DFT results

Compound, Symmetry, Method, Smallest principal value of the plasma frequency tensor [eV], Largest principal plasma frequency [eV], vF (rms) [10⁵ m/s], Resistivity–MFP product [10⁻¹⁶ Ω m²], ρ0λ along the optimal transport axis [10⁻¹⁶ Ω m²], ρλ figure of merit along the least favorable axis [10⁻¹⁶ Ω m²]
monoclinic Zr2SeS2, No. 12, r²SCAN, 2.93, 4.01, 4.72, 19.2, 15.8, 25.5